First-principles data

Ba₂NbRuO₆ (space group Fm3̄m), Ba-site La (LaBa), 1/8 substitution by DFT-r2SCAN (remark: doubtful: it includes the strain energy of another functional's geometry) => substitution energy -1.3 eV
germanium (Ge), (001) surface plane, 10.1 Å thick hydrogen-passivated film by DFT (LDA) => ionization potential 4.9 eV
BiSbSe3, I substituting for Se (next to 3 Sb) in a sheet, 1 in 21 by BLYP+D3 (remark: doubtful) => work function 3.8 eV
bismuth monophosphide (BiP) (space group R3m), (112̄0) surface plane, 6.1 Å thick layer by PW91 => ionization potential 4.6 eV
(0001) tellurium-I surface, 15.9 Å thick layer by LAK (remark: doubtful: it includes the strain energy of another functional's geometry) => surface energy 0.4 J/m²
strontium difluoride (SrF₂), (110) thin film, ~8 Å thick by DFT-PBE => ionization potential 6.6 eV
bismuth oxysulphide (Bi₂O₂S) (space group I4/mmm), (100) surface plane, 7.6 Å thick layer by DFT (LDA) => ionization potential 5.2 eV
ScGaMgO₄ (space group R3m) by DFT-PBEsol => calculated smallest direct gap 3.023 eV
In2Te2S (space group Cm) by DFT-PBE => density of states within about 0.4 eV of the Fermi level 0.123 states/eV per atom
Hf₄SeS₇ (space group P3m1) by LAK => hole mass (harmonic mean over directions) 0.673 m_e
(001) TiGeSi surface (space group C2/c), 4.3 Å thick layer by DFT-PBEsol => mean distance to the nearest neighbour 2.516 Å, distance between the film's outermost nuclei 2.415 Å, shortest distance between two atoms 2.412 Å
SiMo₄Ge₇ (space group Pm), Ge-site Al (AlGe) (site 6 of 7), dopant: Al, 14.3% by DFT-PBE => density of states within about 0.4 eV of the Fermi level 0.281 states/eV per atom
Fe₂SSe (space group P4mm), free-standing 2D crystal, number of layers: 1 by rev-vdW-DF2 (remark: doubtful) => work function 4.6 eV
Mn₃Ni₆InGa₂ (space group P3̄m1) by DFT-r2SCAN => net moment 1.2 μB per atom
Hf₂CN (space group R3̄m), neutral C-on-N antisite defect (CN), 28 atoms per supercell by DFT-r2SCAN => density of states within about 0.4 eV of the Fermi level 0.208 states/eV per atom
(010) InAlN₂ surface (space group Pmc2₁), 11.6 Å thick layer by DFT-PBE => electron affinity 4.2 eV
LaTeCl (space group Pnma), neutral Te vacancy (VTe), 24 atoms per supercell by DFT-PBEsol => mean outward shift of the defect site's first shell of neighbours -0.020 Å, largest shift of a host atom 0.137 Å
(001) WMo surface (space group Pmmm), 6.7 Å thick layer by PW91 => calculated band gap 0.0 eV
Co3Ni2Cu (space group P-3m1) by PET-OMat-S (machine-learned potential) => elastic constant C44 71.99 GPa, Poisson's ratio (Hill average) 0.287
sodium metatantalate (NaTaO₃) (space group R3c) by DFT-HSE06 => calculated band gap 4.1 eV [experimental value: NaTaO3 (orthorhombic perovskite, Pnma): band gap 4.0 eV]
(110) B2 caesium iodide surface, 12.7 Å thick layer by DFT (LDA) => electron affinity 1.8 eV [experimental value: CsI (Pm-3m): electron affinity 0.1 eV]
PtZn₂ (space group Fm3̄m) by DFT-PBE => lattice constant a 5.979 Å
niobium(III) nitride (NbN), (101̄0) thin film, ~10 Å thick by DFT (LDA) => calculated band gap 0.0 eV
Ga₂PN (space group P4̄m2) by PET-OMAD-S (machine-learned potential) => volume 15 Å³ per atom
beta-Ga2Se3 (space group Cc) by BLYP (remark: doubtful: it includes the strain energy of another functional's geometry) => energy of formation -0.6 eV per atom [experimental value: Ga2Se3 (phase not stated): formation enthalpy -405.85 kJ/mol (298 K)]
vanadium disilicide (VSi₂), (0001) thin film, t ≈ 11 Å, outermost V atoms replaced with Nb by DFT-PBE (remark: doubtful) => work function 3.8 eV
LuSi₂NbO₈ (space group I4̄m2), Si-site B (BSi) (site 2 of 2), 1/6 substitution by DFT-r2SCAN => net spin moment of the cell 1 μB, largest spin moment on one atom 0.188 μB
NiCO3 (space group R-3c), neutral O vacancy, 30-atom cell, from the pure elements by DFT-PBE => defect formation energy 4.4 eV
VMoN₂ (space group P3̄m1), neutral Mo-on-vanadium antisite defect (Mo_V), 36-atom supercell, referenced to the pure elements by DFT-PBEsol => defect formation energy 1.5 eV
fluorite-type CoSi2 (space group Fm-3m), (311) surface, 9.6 Å film by revPBE => work function 4.8 eV [experimental value: CoSi2 (Fm-3m): work function 4.4 eV]
InGaPSb (space group Pmm2), neutral Ga-on-P antisite, under -1.6% of biaxial strain in the (001) plane (on the ordered crystal's own axes), 32-atom cell, from the pure elements by SevenNet-0 (machine-learned potential) => defect formation energy 0.9 eV
MgAg2 (space group C2/m), (110) surface, 11.9 Å film by DFT (LDA) (remark: doubtful: it includes the strain energy of another functional's geometry) => surface energy 1.2 J/m²